| Compound | Space group | Case | Functional | Result |
|---|---|---|---|---|
| AuCu2Sn4 | R-3m | (10-11) surface, 11.2 Å film | HSEsol | density of electronic states g(E) within roughly 0.2 eV on either side of the Fermi level 0.343 states/eV per atom |
| cubic BaBi3 intermetallic | Pm-3m | - | hybrid DFT (HSE06) | density of electronic states g(E) within roughly 0.2 eV on either side of the Fermi level 0.531 states/eV per atom |
| orthorhombic Co2PtNi4 intermetallic | Imm2 | (010) surface, film 5.2 angstroms in thickness | DFT-PBEsol | density of electronic states g(E) within roughly 0.2 eV on either side of the Fermi level 1.416 states/eV per atom; spin polarisation near the Fermi level -71.32 %; largest local spin magnetic moment μ_spin 1.944 Bohr magnetons |
| Ti5Sb | Cmmm | (010) surface, 6.5 Å film | SCAN+rVV10 | density of electronic states g(E) within roughly 0.2 eV on either side of the Fermi level 2.150 states/eV per atom |